Calculated properties

DFT (r2SCAN) run on Ta2CdBa3O9 (space group P-3m1) finished: strongest infrared line wavenumber = 153 cm^-1, IIR of the strongest band = 2596 km/mol, total integrated IR intensity = 16720 km/mol, largest ωLO among the polar modes = 835 cm^-1
r²SCAN and PBEsol+U run on filled skutterudite Fe4UP12 finished: strongest infrared line wavenumber = 397 cm^-1, IIR of the strongest band = 9352 km/mol, total integrated IR intensity = 16843 km/mol, largest ωLO among the polar modes = 454 cm^-1
DFT (r2SCAN) run on V2ZnBaO7 (space group P2_1/c) finished: strongest infrared line wavenumber = 772 cm^-1, IIR of the strongest band = 1321 km/mol, total integrated IR intensity = 7667 km/mol, largest ωLO among the polar modes = 990 cm^-1
DFT (r2SCAN) run on CsPbPO4 (space group Pnma) finished: strongest infrared line wavenumber = 958 cm^-1, IIR of the strongest band = 1215 km/mol, total integrated IR intensity = 4110 km/mol, largest ωLO among the polar modes = 1087 cm^-1
r²SCAN+rVV10 and r²SCAN run on Ca3SbP (space group Pmmn) finished: strongest infrared line wavenumber = 226 cm^-1, IIR of the strongest band = 660 km/mol, total integrated IR intensity = 2363 km/mol, largest ωLO among the polar modes = 317 cm^-1
DFT (r2SCAN) run on VZn2BiO6 (space group P-1) finished: strongest infrared line wavenumber = 739 cm^-1, IIR of the strongest band = 1268 km/mol, total integrated IR intensity = 7768 km/mol, largest ωLO among the polar modes = 916 cm^-1
DFT (r2SCAN) run on BiCaO2Cl (space group P2_1/m) finished: strongest infrared line wavenumber = 305 cm^-1, IIR of the strongest band = 1281 km/mol, total integrated IR intensity = 3057 km/mol, largest ωLO among the polar modes = 621 cm^-1
r²SCAN+rVV10 and HSE06 run on C8H2Mn2O6 (space group R-3) finished: strongest infrared line wavenumber = 1421 cm^-1, IIR of the strongest band = 2644 km/mol, total integrated IR intensity = 11060 km/mol, largest ωLO among the polar modes = 3193 cm^-1
DFT (r2SCAN) run on BaNa2Si2O6 (space group P2_1) finished: strongest infrared line wavenumber = 988 cm^-1, IIR of the strongest band = 741 km/mol, total integrated IR intensity = 5879 km/mol, largest ωLO among the polar modes = 1100 cm^-1
DFT (r2SCAN) run on Ca3Si2As4 (space group P2_1/c) finished: strongest infrared line wavenumber = 187 cm^-1, IIR of the strongest band = 545 km/mol, total integrated IR intensity = 3217 km/mol, largest ωLO among the polar modes = 492 cm^-1
r²SCAN and HSE06 run on CoLaN3 (space group P-1) finished: strongest infrared line wavenumber = 1738 cm^-1, IIR of the strongest band = 7871 km/mol, total integrated IR intensity = 10385 km/mol, largest ωLO among the polar modes = 1862 cm^-1
DFT (r2SCAN) run on CuBaSeF (space group P4/nmm) finished: strongest infrared line wavenumber = 275 cm^-1, IIR of the strongest band = 307 km/mol, total integrated IR intensity = 909 km/mol, largest ωLO among the polar modes = 355 cm^-1
DFT (r2SCAN) run on BiLaBa2O6 (space group R-3) finished: strongest infrared line wavenumber = 511 cm^-1, IIR of the strongest band = 2241 km/mol, total integrated IR intensity = 8515 km/mol, largest ωLO among the polar modes = 614 cm^-1
r²SCAN+U and PBEsol+U run on double perovskite In2MnNiO6 finished: strongest infrared line wavenumber = 446 cm^-1, IIR of the strongest band = 1468 km/mol, total integrated IR intensity = 8130 km/mol, largest ωLO among the polar modes = 677 cm^-1
DFT (r2SCAN) run on AgNO3 (space group R3c) finished: strongest infrared line wavenumber = 1316 cm^-1, IIR of the strongest band = 2399 km/mol, total integrated IR intensity = 2786 km/mol, largest ωLO among the polar modes = 1420 cm^-1
DFT (r2SCAN) run on Sr2NCl (space group R-3m) finished: strongest infrared line wavenumber = 255 cm^-1, IIR of the strongest band = 1759 km/mol, total integrated IR intensity = 2461 km/mol, largest ωLO among the polar modes = 452 cm^-1
r²SCAN+U and HSE06 run on WY3O7 (space group C222_1) finished: strongest infrared line wavenumber = 280 cm^-1, IIR of the strongest band = 2224 km/mol, total integrated IR intensity = 12147 km/mol, largest ωLO among the polar modes = 836 cm^-1
DFT (r2SCAN) run on orthorhombic AlCsH4 finished: strongest infrared line wavenumber = 719 cm^-1, IIR of the strongest band = 932 km/mol, total integrated IR intensity = 5215 km/mol, largest ωLO among the polar modes = 1807 cm^-1
DFT (r2SCAN) run on K3V5O14 (space group P31m) finished: strongest infrared line wavenumber = 662 cm^-1, IIR of the strongest band = 8888 km/mol, total integrated IR intensity = 31020 km/mol, largest ωLO among the polar modes = 1056 cm^-1
DFT (r2SCAN) run on KHo(CO3)2 (space group C2/c) finished: strongest infrared line wavenumber = 1537 cm^-1, IIR of the strongest band = 2656 km/mol, total integrated IR intensity = 7999 km/mol, largest ωLO among the polar modes = 1660 cm^-1
DFT (r2SCAN) run on double perovskite BiYSr2O6 finished: strongest infrared line wavenumber = 266 cm^-1, IIR of the strongest band = 1013 km/mol, total integrated IR intensity = 7855 km/mol, largest ωLO among the polar modes = 646 cm^-1
PBEsol+U run on La2NiO4 (space group Cmce) finished: strongest infrared line wavenumber = 241 cm^-1, IIR of the strongest band = 2005 km/mol, total integrated IR intensity = 5854 km/mol, largest ωLO among the polar modes = 671 cm^-1
r²SCAN+rVV10 and r²SCAN run on Bi2S3 (space group C2/m) finished: strongest infrared line wavenumber = 108 cm^-1, IIR of the strongest band = 1740 km/mol, total integrated IR intensity = 3624 km/mol, largest ωLO among the polar modes = 295 cm^-1
DFT (r2SCAN) run on DyMoO4Br (space group P-1) finished: strongest infrared line wavenumber = 739 cm^-1, IIR of the strongest band = 1407 km/mol, total integrated IR intensity = 5574 km/mol, largest ωLO among the polar modes = 980 cm^-1
DFT (r2SCAN) run on Sr4PdTi3O12 (space group P-1) finished: strongest infrared line wavenumber = 74 cm^-1, IIR of the strongest band = 5866 km/mol, total integrated IR intensity = 40283 km/mol, largest ωLO among the polar modes = 760 cm^-1
DFT (r2SCAN) run on MgTe6O13 (space group R-3) finished: strongest infrared line wavenumber = 586 cm^-1, IIR of the strongest band = 2786 km/mol, total integrated IR intensity = 19891 km/mol, largest ωLO among the polar modes = 808 cm^-1
DFT (r2SCAN) run on Ru2SeS3 (space group P2_1) finished: strongest infrared line wavenumber = 351 cm^-1, IIR of the strongest band = 320 km/mol, total integrated IR intensity = 2083 km/mol, largest ωLO among the polar modes = 413 cm^-1
DFT (r2SCAN) run on Al2CaAs2O7 (space group R32) finished: strongest infrared line wavenumber = 703 cm^-1, IIR of the strongest band = 2641 km/mol, total integrated IR intensity = 7470 km/mol, largest ωLO among the polar modes = 1081 cm^-1
DFT (r2SCAN) run on Zr3Sr2O8 (space group C2/m) finished: strongest infrared line wavenumber = 291 cm^-1, IIR of the strongest band = 2881 km/mol, total integrated IR intensity = 12272 km/mol, largest ωLO among the polar modes = 669 cm^-1
r²SCAN+rVV10 and r²SCAN run on Au3Rb3Sb2 (space group R-3m) finished: strongest infrared line wavenumber = 156 cm^-1, IIR of the strongest band = 165 km/mol, total integrated IR intensity = 430 km/mol, largest ωLO among the polar modes = 195 cm^-1
r²SCAN+rVV10 and r²SCAN run on TlLuSe2 (space group R-3m) finished: strongest infrared line wavenumber = 128 cm^-1, IIR of the strongest band = 615 km/mol, total integrated IR intensity = 957 km/mol, largest ωLO among the polar modes = 201 cm^-1
DFT (r2SCAN) run on V2ScYO8 (space group I-4m2) finished: strongest infrared line wavenumber = 784 cm^-1, IIR of the strongest band = 5675 km/mol, total integrated IR intensity = 13185 km/mol, largest ωLO among the polar modes = 976 cm^-1